Formula	Case	Method	Remark	Number of free electrons per dopant atom
cubic BN (F-43m) doped with O on 3.12% of the N sites (2.7×10²¹ cm⁻³)	without spin-orbit coupling, periodic arrangement of neutral dopant atoms, undoped bulk r2SCAN cell dimensions	r2SCAN	not checked against measurements	1
Te-site-doped ZnTe (F-43m) with 2.8×10²⁰ Br atoms per cm³ (1.56% of that sublattice)	periodically arranged neutral impurities, cell dimensions from r2SCAN+rVV10 for the undoped crystal, no spin-orbit interaction	LAK on r2SCAN geometries	not checked against measurements	1
SnO2 (space group P42/mnm) with 2.08% of the Sn atoms replaced by As (5.7×10²⁰ cm⁻³)	without spin-orbit coupling, periodic arrangement of neutral dopant atoms, undoped bulk r2SCAN cell dimensions	LAK on r2SCAN geometries	not checked against measurements	1
wurtzite CdS (P63mc) with In on 6.25% of the Cd sites (1.2×10²¹ cm⁻³)	periodic array of neutral dopants, at the undoped r2SCAN+rVV10 lattice, no spin-orbit coupling	r2SCAN	not checked against measurements; one dopant per cell can't show mixed charge states	1
hexagonal wurtzite-phase CdSe, space group P6₃mc (No. 186), with Ga on 6.25% of the Cd sites (1.1×10^21 cm^-3)	periodically arranged neutral impurities, cell dimensions from r2SCAN+rVV10 for the undoped crystal, no spin-orbit interaction	r2SCAN	not checked against measurements; one dopant per cell can't show mixed charge states	1
cubic BN (F-43m) doped with S on 1.56% of the N sites (1.3×10²¹ cm⁻³)	without spin-orbit coupling, periodic arrangement of neutral dopant atoms, undoped bulk r2SCAN cell dimensions	TASK on r2SCAN geometries	not checked against measurements	1
N-site-doped InN (P63mc, [S]/([S]+[N]) = 6.25%, N_S = 2.0×10²¹ cm⁻³)	without spin-orbit coupling, periodic arrangement of neutral dopant atoms, undoped bulk r2SCAN cell dimensions	r2SCAN	not checked against measurements	1
cubic SrTiO3 (Pm-3m) with Ta on 12.5% of the Ti sites (2.1×10²¹ cm⁻³)	periodic array of neutral dopants, at the undoped r2SCAN lattice, no spin-orbit coupling	HSE06 on r2SCAN geometries	not checked against measurements; forms that distort the whole host were lower	1